Computed values

At the r²SCAN+rVV10 on rev-vdW-DF2 geometries level, an ordered monolayer of the aminosilane C15H36N2Si (O-H* + R-SiMe2(NMe2) → O-SiMe2R* + HNMe2, R = 11-aminoundecyl) on hydroxylated α-Al2O3(0001), with 15.3 bridging OH per nm² (2.04 molecules per nm², 2 per cell) (remark: this kind of calculation missed its lab check; such changes were mostly too negative) shows a work function shift relative to the uncoated surface, from the vacuum potential step in the absence of band bending of 0.12 eV.
At the BEEF-vdW on rev-vdW-DF2 geometries level, an ordered monolayer of the phosphonic acid C7H9O3P (R-PO(OH)2 → RPO3H* + ½ H2, R = benzyl) on bare TiN(100) (3.74 molecules per nm², 1 per cell) (remark: this kind of calculation missed its lab check; such changes were mostly too negative) shows a work-function modification Δϕ due to the coating of 0.66 eV.
According to r²SCAN+rVV10 on rev-vdW-DF2 geometries, an ordered monolayer of the thiol C6H5F9S (R-SH → RS* + ½ H2, R = 1H,1H,2H,2H-perfluorohexyl) on adsorbate-free Rh(111) surface (packing density 3.22 molecules/nm², 2 per supercell) (remark: this kind of calculation missed its lab check; such changes were mostly too negative) has a work-function modification Δϕ due to the coating of -0.09 eV.
According to r²SCAN+rVV10 on rev-vdW-DF2 geometries, an ordered monolayer of the phosphonic acid C10H6F17O3P (R-PO(OH)2 → RPO3* + H2, R = 1H,1H,2H,2H-perfluorodecyl) on adsorbate-free Ta(110) surface (packing density 2.61 molecules/nm², 1 per supercell) (remark: this kind of calculation missed its lab check; such changes were mostly too negative) has a work-function modification Δϕ due to the coating of -1.57 eV.
At the BEEF-vdW on rev-vdW-DF2 geometries level, an ordered monolayer of the thiol C4H10S (R-SH → RS* + H*, R = butyl, H* on a surface anion) on clean β-Ga2O3(010) slab (packing density 4.37 molecules/nm², 3 per supercell) (remark: this kind of calculation missed its lab check; such changes were mostly too negative) shows a work function shift relative to the uncoated surface, from the vacuum potential step in the absence of band bending of -1.40 eV.
At the BEEF-vdW on rev-vdW-DF2 geometries level, an ordered monolayer of the phosphonic acid C8H19O3P (R-PO(OH)2 → RPO3H* + ½ H2, R = octyl) on adsorbate-free Ru(10-10) surface (packing density 4.36 molecules/nm², 1 per supercell) (remark: this kind of calculation missed its lab check; such changes were mostly too negative) shows a work-function modification Δϕ due to the coating of -1.36 eV.
According to r²SCAN+rVV10 on rev-vdW-DF2 geometries, an ordered monolayer of the phosphonic acid C8H19O3P (R-PO(OH)2 → RPO3* + H2, R = octyl) on adsorbate-free Ir(111) surface (packing density 4.49 molecules/nm², 2 per supercell) (remark: this kind of calculation missed its lab check; such changes were mostly too negative) has a work-function modification Δϕ due to the coating of -1.73 eV.
According to optB88-vdW on rev-vdW-DF2 geometries, an ordered monolayer of the thiol C10H5F17S (R-SH → RS* + ½ H2, R = 1H,1H,2H,2H-perfluorodecyl) on adsorbate-free Nb(110) surface (packing density 2.61 molecules/nm², 1 per supercell) (remark: this kind of calculation missed its lab check; such changes were mostly too negative; noisy by about 0.05 eV) has a work-function modification Δϕ due to the coating of -0.91 eV.